Simulation summary

formula	space group	case	method	result
Cd3HgSeTe3	R3m	(11-20)-oriented surface, 9.1 Å thick film	PBEsol	electron affinity 4.13 eV
Mg2Si	Fm-3m	(110) surface, 4.5 Å film	WC	electron affinity 3.22 eV
Ru2CoNiAl4	R-3m	neutral Co-on-Al antisite (8-fold site), 32-atom cell, from the pure elements	PBEsol	defect formation energy 2.18 eV
Co3Ir	P63/mmc	(0001)-oriented surface, 4.1 Å thick film	CHGNet 0.3.0 (machine-learned potential)	surface energy per unit area 1.52 J/m^2